Calculated properties

α-cristobalite SiO2(101) with 4.9 single silanols per nm², band of the Si-O stretch of OH bonded to Si (mixed with the motion of the slab's own bonds; bend of OH bonded to Si; the higher in wavenumber of 2 such; 2 modes per cell) at the reacting site after the step O-H* + SiMe3(OEt) → O-SiMe2(OEt)* + CH4, 1.6 nm² cell by DFT (PBEsol) (remark: such values missed their lab check in r2SCAN+rVV10; the product may have lower forms) -> harmonic wavenumber (intensity-weighted mean) 967 cm-1